Computed values

SrTiSi2O7 [C2, no. 5] by r²SCAN → bulk modulus 147 GPa
SrHfO3 [P4mm] by r²SCAN → bulk modulus 169 GPa
Zn2Fe3CrO8 [R-3m, no. 166] by r2SCAN+U → bulk modulus 188 GPa
Sr2PdIrO6 [C2/m] by r²SCAN → bulk modulus 125 GPa